CsFeSe3Zr in Cmcm by r2SCAN+rVV10 → net spin moment 0.50 Bohr magnetons per atom
Sc3Be3Al2B in P-62m by PBE → mean atomic volume 14.8 Å³/atom